Task: estimate the r²SCAN+D4 result for the (0 1 0) face of orpiment (As2S3) [P2_1/c, #14].
Answer: valence band maximum below the vacuum level 6.04 eV

Task: estimate the r²SCAN result for the (010) surface of Mg2GaSbN4 [Pmn21].
Answer: valence band maximum below the vacuum level 4.93 eV

Task: estimate the r²SCAN+rVV10 result for the (1 1 2) face of gallium aluminum phosphide GaAlP2 [P-4m2, #115].
Answer: valence band maximum below the vacuum level 5.78 eV

Task: estimate the r²SCAN result for the (1 1 0) face of copper niobium oxide Cu3NbO4 [I-42m, #121].
Answer: valence band maximum below the vacuum level 5.55 eV

Task: estimate the r²SCAN+rVV10 result for the (0001) surface of CdGeO3 ilmenite [R-3].
Answer: valence band maximum below the vacuum level 5.86 eV

Task: estimate the r²SCAN result for a GaZnPS(0 1 0) slab [Pmn2_1, #31].
Answer: valence band maximum below the vacuum level 5.46 eV

Q: What does r²SCAN give for the (1 3 0) face of barium lanthanum silver telluride BaLaAgTe3 [Cmcm, #63]?
A: The valence band maximum below the vacuum level is 4.46 eV.

Q: What does r²SCAN give for a BSe(0001) slab [R-3m, #166]?
A: The valence band maximum below the vacuum level is 5.54 eV.

Q: What does r²SCAN give for the (110) surface of Cs2Mo3O10 [C2/c]?
A: The valence band maximum below the vacuum level is 6.94 eV.

Q: What does r²SCAN+U give for the (1 1 0) face of magnesium iron oxide MgFe2O4 [P4_122, #91]?
A: The valence band maximum below the vacuum level is 5.51 eV.

Q: What does r²SCAN give for the (10-11) face of lithium calcium oxide Li2CaO2 [P-3m1, #164]?
A: The valence band maximum below the vacuum level is 4.28 eV.

Task: estimate the r²SCAN+rVV10 result for the (1 0 -1) face of magnesium cadmium sulfide Mg5CdS6 [C2/m, #12].
Answer: valence band maximum below the vacuum level 5.51 eV

Task: estimate the r²SCAN result for a SrGeO3(0 1 0) slab [P-1, #2].
Answer: valence band maximum below the vacuum level 6.00 eV

Q: What does r²SCAN give for the (3 1 -1) face of barium tin sulfide Ba2Sn3S8 [C2/m, #12]?
A: The valence band maximum below the vacuum level is 5.91 eV.

Task: estimate the r²SCAN result for the (1 0 -2) face of silver zinc indium sulfide AgZn3InS5 [P2_1, #4].
Answer: valence band maximum below the vacuum level 6.07 eV

Q: What does r²SCAN give for the (0001) face of barium lutetium tungsten oxide Ba6Lu2W3O18 [R-3m, #166]?
A: The valence band maximum below the vacuum level is 4.94 eV.

Q: What does r²SCAN give for the (001) surface of breyite (CaSiO3) [P-1]?
A: The valence band maximum below the vacuum level is 6.59 eV.

Task: estimate the r²SCAN result for the (0 1 0) face of barium silver tin sulfide BaAg2SnS4 [I222, #23].
Answer: valence band maximum below the vacuum level 5.60 eV

Task: estimate the r²SCAN+rVV10 result for the (0 0 1) face of sodium calcium scandium telluride NaCaSc3Te6 [C2, #5].
Answer: valence band maximum below the vacuum level 2.82 eV

Task: estimate the r²SCAN+rVV10 result for a cubic BiLi3(1 1 1) slab.
Answer: valence band maximum below the vacuum level 3.04 eV
Experiment gives BiLi3 (Fm-3m) an ionisation energy of 3.6 eV (photoemissive threshold).

Task: estimate the r²SCAN result for the (0 1 0) face of bismuth gold oxide BiAuO2 [C2/c, #15].
Answer: valence band maximum below the vacuum level 3.70 eV

Q: What does r²SCAN give for the (0 2 -1) face of lutetium titanium oxide Lu4Ti3O12 [P-1, #2]?
A: The valence band maximum below the vacuum level is 6.44 eV.

Q: What does r²SCAN give for a Tl2TeS3(0 1 0) slab [Pnma, #62]?
A: The valence band maximum below the vacuum level is 4.96 eV.

Q: What does r²SCAN give for an Al6Mg4O12Te(1 1 0) slab [I-43m, #217]?
A: The valence band maximum below the vacuum level is 5.54 eV.